{"formula": "AuAl3In2Se8", "sg": "P-4", "xc": "PET-OMat-S (machine-learned potential)", "formation energy [eV/atom]": -0.63}
{"formula": "silver aluminium selenide", "sg": "I4/mcm", "xc": "PET-MAD-S 1.6 (machine-learned potential)", "formation energy [eV/atom]": -0.59}
{"formula": "Mg3SnGe5P6", "sg": "Cm", "xc": "r2SCAN", "formation energy [eV/atom]": -0.18}
{"formula": "SrCF", "sg": "C2/m", "xc": "LDA", "remark": "doubtful: it includes the strain energy of another functional's geometry", "formation energy [eV/atom]": -2.00}
{"formula": "Zr3Ir2Cu", "sg": "P4/mmm", "xc": "r2SCAN", "formation energy [eV/atom]": -0.67}
{"formula": "Sr2LiAuIn4", "sg": "Amm2", "xc": "LDA", "remark": "doubtful: it includes the strain energy of another functional's geometry", "formation energy [eV/atom]": -0.49}
{"formula": "MgZnLa2Sn2", "sg": "Immm", "xc": "optB86b-vdW", "remark": "doubtful: it includes the strain energy of another functional's geometry", "formation energy [eV/atom]": -0.60}
{"formula": "In2AlSbAs2", "sg": "Imm2", "xc": "PBEsol", "formation energy [eV/atom]": -0.18}